DFT results

intermetallic Mg2Sc2Cu [I4/mmm], (1 1 0) facet, 9.2 Å film by DFT-HSE06 (remark: doubtful: it includes the strain energy of another functional's geometry) => γ_surf 1.12 J/m²
intermetallic FePt6Ni5 [Cmmm], V_{Pt}^0 center (next to 2 Fe, 6 Ni and 4 Pt), 36-atom cell by DFT-PBEsol => density of electronic states g(E) within roughly 0.4 eV on either side of the Fermi level 1.304 states/eV per atom, spin polarization around the Fermi energy -27.09 %, net spin magnetization integrated over the cell 24.36 μB, largest local magnetic moment (spin contribution) 3.094 μB
intermetallic Y5Ag [P4/mmm], (1 1 0) facet, 5.0 Å film by r²SCAN+D3(BJ)+SOC => workfunction 2.76 eV
Al5InN5As [P3m1], V_{N}^0 center (site 2 of 5), 36-atom cell by SCAN => density of electronic states g(E) within roughly 0.4 eV on either side of the Fermi level 0.184 states/eV per atom
Ba2HgAsBi [Cmc21], (1 0 0) facet, 9.5 Å film by HSE12 => theoretical direct gap E_g,dir 0.793 eV
Ba3AlN3 [P63/m] by GW (G₀W₀@r²SCAN) => theoretical maximum gap around the Fermi energy 0.489 eV, theoretical E_gap (HOMO-LUMO) 0.489 eV
calcium scandium selenide (CaScSe2) [P4/mmm] by DFT-PBEsol => mean atomic volume 22.0 Å3/atom
ordered Sc0.4Ga0.4Al0.2N [R3m] by DFT-HSE06 => theoretical maximum gap around the Fermi energy 2.568 eV, theoretical E_gap (HOMO-LUMO) 2.568 eV
ordered InP0.4As0.2Sb0.4 [Cm], V_{In}^0 center (next to 2 As and 2 P), 30-atom cell by DFT-r2SCAN => average outward movement of the atoms coordinating the defect site -0.194 Å, max. displacement of host atoms 0.251 Å
fluorite-type Al2Au, Zn_{Al} center, 1 in 16 by DFT-r2SCAN => cell length a 6.007 Å, average distance from the dopant site to its 4 nearest neighbors 2.637 Å, volume change per atom 0.089 %
chalcopyrite ZnSiSb2, (1 1 0) facet, 8.5 Å film by r²SCAN+D4 => CBM depth below vacuum 4.60 eV
K2MgH4Cr2O10 [P-1], As_{O} center (site 3 of 5), 1 in 20 by DFT-HSE06 (remark: doubtful: it includes the strain energy of another functional's geometry) => ΔE_sub 5.29 eV
intermetallic MgNbRuAl [F-43m], (1 1 0) facet, 13.3 Å film by WC (remark: doubtful: it includes the strain energy of another functional's geometry) => γ_surf 2.08 J/m²
Ni4GeSi [P4mm], neutral Ni vacancy (5-fold site), 24-atom cell by DFT-r2SCAN => max. displacement of host atoms 0.065 Å
KHTe [P1] by DFT-HSE06 (remark: doubtful) => theoretical maximum gap around the Fermi energy 1.039 eV, theoretical E_gap (HOMO-LUMO) 1.039 eV
scandium copper silicide (ScCu2Si) [Cmcm] by DFT-HSE06 => density of electronic states g(E) within roughly 0.4 eV on either side of the Fermi level 0.345 states/eV per atom
ordered Hf0.75Ti0.25S2 [R-3m] by HSEsol+SOC => theoretical band gap E_g 1.24 eV
RhTeS2 [R-3m], (11-20) surface, 3.5 Å film by DFT-r2SCAN (remark: doubtful) => density of electronic states g(E) within roughly 0.2 eV on either side of the Fermi level 0.501 states/eV per atom
LaCoGe2, (001) film, about 8 Å thick, with Fe for the outermost Co by DFT-PBEsol => total magnetic moment per atom 0.26 μ_B/atom
CsRbAu2 [Amm2] by PET-OMat-S (machine-learned potential) (remark: without LO-TO splitting) => highest phonon wavenumber at q = 0 (without LO–TO splitting) 72 cm⁻¹
hafnium tantalum carbide (Hf5Ta2C7) [P-1], B_{i}^0 center, 28-atom cell by v2-sregTM => density of electronic states g(E) within roughly 0.4 eV on either side of the Fermi level 0.226 states/eV per atom
scandium manganese arsenide (Sc6MnAs2) [P-62m], O_{i}^0 center, 27-atom cell by r²SCAN+rVV10 => density of electronic states g(E) within roughly 0.4 eV on either side of the Fermi level 0.710 states/eV per atom
calcium vanadium sulfide (Ca6VS8) [Fm-3m] by DFT-PBEsol => theoretical band gap E_g 0.00 eV
Nb2Ti3C5 [C2/m], (100) surface, 4.4 Å film by v2-sregTM => workfunction 4.19 eV
PbB4O7 [Pmn21] by vdW-DF3-opt2 => theoretical maximum gap around the Fermi energy 4.196 eV, theoretical E_gap (HOMO-LUMO) 4.196 eV
GaIn5As3Sb3 [P3m1], In_{i}^0 center, 36-atom cell, from the pure elements by DFT-r2SCAN => E_form 2.04 eV
Nb2CoIr [Pmn21] by MACE-MPA-0 (machine-learned potential) (remark: doubtful: it relaxed to a cell whose proportions differ from the given one's by over 8%) => compression modulus 214 GPa
intermetallic Ca4Zn3Sn [R-3m] by r²SCAN+SOC => density of electronic states g(E) within roughly 0.4 eV on either side of the Fermi level 0.565 states/eV per atom
Co2Ag3Cu3 [C2/m] by DFT-PBEsol => density of electronic states g(E) within roughly 0.4 eV on either side of the Fermi level 0.708 states/eV per atom, spin polarization around the Fermi energy -58.31 %, largest local magnetic moment (spin contribution) 1.726 μB
intermetallic Mg14MnBi [P-6m2], Mn_{Mg}^0 center (next to 12 Mg), 32-atom cell by HSE03 => density of electronic states g(E) within roughly 0.4 eV on either side of the Fermi level 0.413 states/eV per atom, spin polarization around the Fermi energy -10.30 %, net spin magnetization integrated over the cell 12.2 μB, largest local magnetic moment (spin contribution) 4.602 μB
potassium hafnium hydride (K2HfH6) [P-62m], (10-10) facet, 10.9 Å film by DFT-HSE06 => ionization potential 4.51 eV
ordered Hf0.8Zr0.2C [I4/mmm], H_{i}^0 center, 50-atom cell by DFT-r2SCAN => max. displacement of host atoms 0.093 Å